When the reaction Mo(N(CH3)2)4(g) + 8 H2O(g) → Mo(s) + 8 CO(g) + 20 H2(g) + 2 N2(g) is calculated with rev-vdW-DF2 (remark: this method missed its lab check, putting depositions too far uphill), the E_elec(products) − E_elec(reactants) is 16.18 eV, the reaction Gibbs energy at 200 °C with all gaseous species at partial pressures of 1 bar is -1.07 eV, the reaction Gibbs energy at 300 °C with all gaseous species at partial pressures of 1 bar is -3.77 eV and the reaction Gibbs energy at 400 °C with all gaseous species at partial pressures of 1 bar is -6.51 eV.